Simulation summary

isolated Cu adatom on two pseudomorphic Co layers grown on Cu(111) | DFT-PBEsol (remark: the added element's arrangement is assumed) | shortest distance to an Co atom at the transition state of the lowest-barrier hop 2.30 Å | elevation above the unadsorbed surface's outermost atom at the activated state of the easiest hop 1.84 Å | q_Bader at the saddle point of the easiest hop 0.01 e | abs(μ_spin) on the adatom (Hirshfeld, easiest-hop saddle) 0.06 μ_B
single Mo adatom on the Co(0001) surface whose outermost layer is one-quarter Cr | RPBE (remark: the added element's arrangement is assumed) | shortest distance to an Co atom at the transition state of the lowest-barrier hop 2.24 Å | elevation above the unadsorbed surface's outermost atom at the activated state of the easiest hop 1.56 Å | q_Bader at the saddle point of the easiest hop 0.19 e | abs(μ_spin) on the adatom (Hirshfeld, easiest-hop saddle) 0.37 μ_B
isolated Ru adatom on a monolayer of Co grown pseudomorphically on Ru(0001) | DFT-PBEsol (remark: functionals disagree on its spin; the added element's arrangement is assumed) | shortest distance to an Co atom at the transition state of the lowest-barrier hop 2.22 Å | elevation above the unadsorbed surface's outermost atom at the activated state of the easiest hop 1.39 Å | q_Bader at the saddle point of the easiest hop -0.16 e | abs(μ_spin) on the adatom (Hirshfeld, easiest-hop saddle) 1.37 μ_B